DFT results

Ta2RhSi2 (P4/mbm) by HSE06 (remark: doubtful: it includes the strain energy of another functional's geometry) => heat of formation -0.7 eV atom⁻¹
SrRa3O4 (Cmmm) by r2SCAN => heat of formation -2.6 eV atom⁻¹
TaHfN (P3m1) by HSE06 => heat of formation -1.2 eV atom⁻¹
Cd7S5Te2 (R3m) by PBEsol => heat of formation -0.5 eV atom⁻¹
Cd4STeSe2 (Pc) by HSE06 => heat of formation -0.7 eV atom⁻¹
Sn4S3SeTe4 (P3m1) by BEEF-vdW (remark: doubtful: it relaxed to a cell whose proportions differ from the given one's by over 8%) => heat of formation -0.2 eV atom⁻¹
Zn4S3Te (Pmm2) by r2SCAN (remark: doubtful: it includes the strain energy of another functional's geometry) => heat of formation -0.6 eV atom⁻¹
MgV2Se4 (C2/m) by r2SCAN (remark: doubtful: a missing or small moment may come from starting with too little spin, or none) => heat of formation -1.0 eV atom⁻¹
NbAlSr2O6 (P4/mmm) by r2SCAN+rVV10 => heat of formation -3.3 eV atom⁻¹
YCsSeTe (R3m) by PBEsol => heat of formation -1.5 eV atom⁻¹
Al3GaInP5 (Imm2) by HSE06 => heat of formation -0.6 eV atom⁻¹
Cr4NbTi (F-43m) by LDA => heat of formation -0.1 eV atom⁻¹
Sc2PdAg (Fm-3m) by PET-OMAD-S (machine-learned potential) => heat of formation -0.6 eV atom⁻¹
AlWTaTi (Pmmm) by PET-MAD-S 1.6 (machine-learned potential) => heat of formation -0.2 eV atom⁻¹
Zn2Ga2Sn2Bi5Sb (C2) by r2SCAN => heat of formation 0.0 eV atom⁻¹
Ga3AlSe6 (P1) by PBEsol+D3(BJ) => heat of formation -0.6 eV atom⁻¹
Cu4ZrLi (F-43m) by r2SCAN => heat of formation -0.1 eV atom⁻¹
MgPt2In (Cmcm) by mBEEF (remark: doubtful: it includes the strain energy of another functional's geometry) => heat of formation -0.7 eV atom⁻¹
Fe2P2O7 (C2/m) by rMS-RPBEl (remark: doubtful: it includes the strain energy of another functional's geometry) => heat of formation -1.7 eV atom⁻¹
rutile SnO2 (P42/mnm) by HSE06 => heat of formation -1.7 eV atom⁻¹; vs expt.: formation enthalpy = -580.8 kJ/mol (cassiterite, 298.15 K)
CuCaSi2 (P63/mmc) by SOGGA => heat of formation -0.3 eV atom⁻¹
Ga2AlInP4 (Amm2) by LDA => heat of formation -0.4 eV atom⁻¹
NbCdGa2 (P4/mmm) by optB88-vdW => heat of formation 0.0 eV atom⁻¹
AlCu4W (Cmmm) by MS2 (remark: doubtful: it includes the strain energy of another functional's geometry) => heat of formation 0.1 eV atom⁻¹
Ba4SbAs (Cmcm) by SevenNet-l3i5 (machine-learned potential) => heat of formation -0.9 eV atom⁻¹
CaInO2Cl (C2/m) by r2SCAN => heat of formation -2.4 eV atom⁻¹
GaZnRhIr (F-43m) by HSE06 => heat of formation -0.7 eV atom⁻¹
PbF3 (Fm-3m) by HSE06 => heat of formation -2.2 eV atom⁻¹
PtNiAl2 (Fm-3m) by optB86b-vdW => heat of formation -0.8 eV atom⁻¹
Au2RbCs3Sb2 (Pm) by r2SCAN => heat of formation -0.6 eV atom⁻¹
AgHg2InTe4 (I-42m) by PET-MAD-S 1.6 (machine-learned potential) => heat of formation -0.3 eV atom⁻¹
Ni3Mg2As (R-3m) by RPA@r2SCAN => heat of formation -0.4 eV atom⁻¹